First-principles data

Compound, System, Method, Remark, Segregation energy from substitutional solution in bulk copper (negative when the solute is bound) [eV]
Ti at the Σ9 (221)[1-10] symmetric tilt grain boundary in fcc Cu, "substituting for Cu 1.6 Å from the boundary plane, one solute atom per 0.77 nm²", r2SCAN, this method missed its lab check, -0.10